Simulation summary

Mg2PbSnTe4 [Pmm2] by PBEsol → E_form -0.55 eV per atom
NbMo2Ir [Ama2] by PBEsol → E_form -0.22 eV per atom
MnCr2S4 [P-1] by HSE06 (remark: doubtful: it includes the strain energy of another functional's geometry) → E_form -1.02 eV per atom
K2H2SSe [Pm] by rSCAN (remark: doubtful: it includes the strain energy of another functional's geometry) → E_form -0.86 eV per atom
GaAt3 [C2/m] by r2SCAN+D3(BJ) → E_form -0.55 eV per atom
MgZn3SeTe3 [Pmm2] by r2SCAN → E_form -0.76 eV per atom
Pb2Sn2ZnTe5 [P3m1] by LDA (remark: doubtful: it includes the strain energy of another functional's geometry) → E_form -0.27 eV per atom
Cr3MnGa2 [P4mm] by LDA → E_form -0.11 eV per atom
PdAuAgIn [Pmmm] by PBEsol → E_form -0.28 eV per atom
LiSrCuF6 [P312] by r2SCAN → E_form -2.90 eV per atom
KSnSb [R3m] by PBEsol → E_form -0.33 eV per atom
ZrAuAl [F-43m] by rev-vdW-DF2 → E_form -0.63 eV per atom
Cs2SnBrCl3I2 [Fmm2] by vdW-DF-C09 → E_form -1.74 eV per atom
Ca2Cu3Ga [Cm] by optB88-vdW (remark: doubtful: it includes the strain energy of another functional's geometry) → E_form -0.31 eV per atom
FeTaTe3 [P21/m] by HSE06+D3(BJ) → E_form -0.33 eV per atom
CaLaNi2As2 [P-3m1] by PET-OMat-S (machine-learned potential) → E_form -0.95 eV per atom
RbScSe2 [P-3m1] by r2SCAN → E_form -1.83 eV per atom
In2AlN2Sb [P3m1] by HSE06 → E_form -0.13 eV per atom
Zr4Fe2Pd2Bi3Sb [C2] by r2SCAN → E_form -0.49 eV per atom
TaMoRh6 [P-6m2] by SevenNet-0 (machine-learned potential) → E_form -0.45 eV per atom
Ba2ZnAgN [P4/mmm] by SOGGA → E_form -0.23 eV per atom
Ca3YLu2Rh6 [Cmmm] by PET-OMat-S (machine-learned potential) → E_form -0.65 eV per atom
SbAlO3 [R3m] by PBEsol → E_form -2.13 eV per atom
WPt3 [P4/mmm] by r2SCAN → E_form -0.24 eV per atom
InLaPt2Al2 [P-3m1] by HSE06 → E_form -0.98 eV per atom
Mg6Se5O [P31m] by BLYP → E_form -1.67 eV per atom
Ga7N5As2 [R3m] by r2SCAN → E_form -0.33 eV per atom
CdHf3N4 [Pm-3m] by AM05 → E_form -1.23 eV per atom
Pb5Sn2S5Se2 [R3m] by LAK (remark: doubtful: it includes the strain energy of another functional's geometry) → E_form -0.63 eV per atom
AgGaSSe [C2/m] by rVV10 → E_form -0.20 eV per atom
V4CN [P-3m1] by r2SCAN → E_form -0.82 eV per atom
Hf2TiSi6 [C222] by AM05 → E_form -0.64 eV per atom